Computed values

DFT-HSE06 gives N_O near the a-HfO2/a-InGa3Zn2O8 interface (1.5 Å into the amorphous InGa3Zn2O8 from interface 1, at a site bonded to 2 Ga + 1 Hf) (remark: one site in one model; the glass itself may hold the carrier; a nearby site is lower; a lower state of another sort isn't counted; includes a wider rearrangement of the stack; not converged with the cell's size; an unsure charge correction; its depth differs with its charge; this method missed its lab check) a trap energy E_T − E_V for the +4/+3 transition, with respect to the a-InGa3Zn2O8 valence band of 2.53 eV, a conduction band minimum of amorphous InGa3Zn2O8 minus the (+4/+3) charge transition level of 0.33 eV, a trap energy E_T − E_V for the +4/+3 transition, with respect to the a-HfO2 valence band of 2.02 eV and a conduction band minimum of amorphous HfO2 minus the (+4/+3) charge transition level of 3.54 eV.